Computed values

crystal & space group & system & theory & remark & result \\
\hline
TlBeCl$_3$ & No. 12 & (110)-oriented surface, 20.4 Å thick film & hybrid DFT (HSE06) & - & computed band gap 5.36 eV \\
ZrHfSe$_3$Te & No. 12 & 2D sheet, 3L & r2SCAN-L & - & ionization potential 5.27 eV \\
Pt$_3$TiSi$_3$Ge & No. 6 & neutral Ge$_{\mathrm{Si}}$ (next to 5 Pt, 2 Si and 1 Ti), 32 atoms/cell & DFT (PBEsol) & - & density of states within about 0.4 eV of the Fermi level 0.508 states/eV per atom \\
W$_5$Ta$_4$Ti & No. 123 & (110)-oriented surface, 6.8 Å thick film & DFT (r2SCAN) & - & surface energy 3.02 J/m2 \\
In$_2$B$_2$PAs$_3$ & No. 8 & (010)-oriented surface, 9.3 Å thick film & HSE12s & doubtful: it includes the strain energy of another functional's geometry & surface energy 0.26 J/m2 \\
CoFe$_3$ & No. 65 & neutral V$_{\mathrm{Co}}$, 32-atom host supercell, Co-rich regime & DFT (r2SCAN) & - & formation energy 2.55 eV \\
ZnPS$_3$ & No. 2 & - & HSE06+D3 & - & volume 21.5 Å³/atom \\
KNa2YCl6 & R3 & neutral Cl vacancy (site 1 of 2), 30-atom cell & sX-LDA & - & computed widest gap near the Fermi level 4.500 eV; computed gap between filled and empty levels 0.774 eV; net spin moment of the cell 1 μB; largest spin moment on one atom 0.231 μB \\
MoW$_4$ & No. 87 & vanadium on the Mo site, on 1 of 5 sublattice sites & DFT (r2SCAN) & - & density of states within about 0.4 eV of the Fermi level 0.453 states/eV per atom \\
FeMn$_2$Ge & No. 123 & Ti$_{\mathrm{Mn}}$, on 1 of 16 sublattice sites & DFT (r2SCAN) & doubtful: it relaxed to a cell whose proportions differ from the given one's by over 8% & density of states within about 0.4 eV of the Fermi level 0.601 states/eV per atom; spin polarisation near the Fermi level -4.01 %; net spin moment of the cell 62.2 μB; largest spin moment on one atom 3.239 μB \\
hexagonal WC & P-6m2 & Re substituting for W, 1 in 18 & hybrid DFT (HSE06) & - & density of states within about 0.4 eV of the Fermi level 0.080 states/eV per atom \\
KZrF5 & Immm & (100) surface, 10.4 Å film & hybrid DFT (HSE06) & - & computed smallest direct gap 7.975 eV \\
InSc$_5$Y$_2$N$_8$ & No. 12 & neutral V$_{\mathrm{N}}$ (next to 3 Sc and 3 Y), 32-atom host supercell, chemical potentials taken from the elemental phases & optPBE-vdW & doubtful: it includes the strain energy of another functional's geometry & formation energy 3.94 eV \\
Ir$_4$ZrCaSi$_4$ & No. 123 & Al$_{\mathrm{Si}}$ (site 2 of 2), on 1 of 16 sublattice sites & r2SCAN+SOC & - & density of states within about 0.4 eV of the Fermi level 0.309 states/eV per atom \\
tin ditelluride & No. 166 & 2D sheet, 1 monolayer & rev-vdW-DF2 & - & density of states within about 0.2 eV of the Fermi level 0.558 states/eV per atom \\
PdCo$_4$Sc$_5$ & No. 123 & (110)-oriented surface, 6.5 Å thick film & r2SCAN+rVV10 & - & surface energy 2.04 J/m2 \\
YCuBi2 & P4/nmm & - & PET-MAD-S 1.6 (machine-learned potential) & - & formation energy -0.49 eV/atom \\
SrAg5In & I-4m2 & (100) surface, 3.6 Å film & HSEsol & doubtful: it includes the strain energy of another functional's geometry & surface energy 0.94 J/m2 \\
MoOBr$_4$ & No. 79 & Cl$_{\mathrm{O}}$, on 1 of 5 sublattice sites & MS1 & - & net spin moment of the cell 1 μB; largest spin moment on one atom 0.484 μB \\
W$_3$NbS$_6$Se$_2$ & No. 156 & neutral V$_{\mathrm{W}}$ (site 3 of 3), 48-atom host supercell, chemical potentials taken from the elemental phases & MACE-MPA-0 (machine-learned potential) & doubtful: it includes the strain energy of another functional's geometry & formation energy 3.50 eV \\
Ti2WCo3Ge3 & Amm2 & (010) surface, 5.2 Å film & HSEsol & - & density of states within about 0.2 eV of the Fermi level 0.212 states/eV per atom; spin polarisation near the Fermi level 85.94 %; largest spin moment on one atom 1.844 μB \\
NbTa$_2$HfC$_4$ & No. 25 & neutral V$_{\mathrm{Ta}}$ (site 1 of 2), 32-atom host supercell, chemical potentials taken from the elemental phases & DFT-LDA & doubtful: it includes the strain energy of another functional's geometry & formation energy 5.77 eV \\
ScLaGeO$_5$ & No. 15 & - & GW (G0W0@r2SCAN) & - & computed widest gap near the Fermi level 6.266 eV; computed gap between filled and empty levels 6.266 eV \\
Al$_3$PdCa$_3$Ge$_2$ & No. 189 & (10-10)-oriented surface, 6.0 Å thick film & PET-OMAD-S (machine-learned potential) & - & surface energy 1.09 J/m2 \\
CoPt2Ni & P4/mmm & (110) surface, 3.8 Å film & DFT (PBEsol) & - & magnetic moment 0.92 μB/atom \\
CaSr$_2$O$_3$ & No. 164 & - & hybrid DFT (HSE06) & - & computed smallest direct gap 5.072 eV; hole mass (harmonic mean over directions) 0.839 m_e \\
ZrHf$_2$C$_3$ & No. 139 & (110)-oriented surface, 6.9 Å thick film & hybrid DFT (HSE06) & doubtful: it includes the strain energy of another functional's geometry & surface energy 1.83 J/m2 \\
CrRh2Sn & P4/mmm & Pt substituting for Rh, 1 in 16 & WC & - & density of states within about 0.4 eV of the Fermi level 0.706 states/eV per atom; spin polarisation near the Fermi level 51.98 %; net spin moment of the cell 28.8 μB; largest spin moment on one atom 3.143 μB \\
K2MgZrSe2S2 & P2/m & - & PBEsol0 & - & computed band gap 2.47 eV \\
Ta$_2$FeS$_6$ & No. 12 & - & PBEsol+DMFT & - & computed band gap 0.00 eV \\
Cu4Ni2SiGeO10 & Cm & - & DFT (PBEsol) & doubtful & formation energy -1.10 eV/atom \\
Ga$_4$In$_3$P$_7$ & No. 160 & neutral Ga$_{\mathrm{P}}$ (site 7 of 7), 42-atom host supercell, chemical potentials taken from the elemental phases & MS0 & doubtful: it includes the strain energy of another functional's geometry & formation energy 2.54 eV \\